- amorphous Ga-Zn oxide (Ga:Zn = 1:1), Ga atom (bonded to 4 O at 1.83 to 1.85 Å), defect-free, quenched sample 5: r2SCAN with semicore states (remark: such values missed their lab check; a learned potential made the glass) ⁷¹Ga quadrupole coupling constant (C_Q) -12.3 MHz
- wurtzite gallium mononitride, iron-germanium pair (Fe_Ga–Ge_Ga), charge 0, spin 2, about C1 symmetry, nucleus: Ga with 4 N at 1.90 to 2.00 Å, 3.17 Å from the atom with the most spin: PBEsol on HSE06 geometries N↑ − N↓ in the atom's Voronoi cell 0.012 electrons
- amorphous In-Ga-Zn oxide (In:Ga:Zn = 1:3:2), O atom (bonded to 1 In, 1 Ga and 1 Zn; 3.07 Å from the defect) at interstitial H (charge +1; as a hydroxyl; nearest metals Zn at 2.5 Å, Zn at 2.5 Å, In at 2.6 Å, In at 2.7 Å and In at 2.8 Å): r2SCAN (remark: not checked against measurements; a learned potential made the glass; without the cell's charged background, about 0.2 eV higher per unit of positive charge; with the core hole its sign may differ) initial-state O 1s core-level binding energy shift relative to the O average in the defect-free film -0.20 eV, O 1s binding energy shift in the initial-state approximation, relative to the same atom without the defect 0.11 eV
- free-standing HfO₂ slab (parent phase: polar orthorhombic Pca21, orientation: (100), cation layers: 6), polar axis c, 1×2 cell, bare, doped with 1 La for Hf and 1 F for O per 51 Å² cell, dopants in the middle layers: one-shot HSE06 on r2SCAN+rVV10 orbitals and geometries (remark: not checked against measurements; the k-mesh can miss a band edge) ionization energy of the surface with the higher vacuum level 8.45 eV, IP (surface with the lower vacuum level) 8.33 eV, electron affinity (E_vac − EC), higher-E_vac face 2.94 eV, EA (lower-vacuum-level face) 2.82 eV, theoretical band gap (counting any surface states) 5.51 eV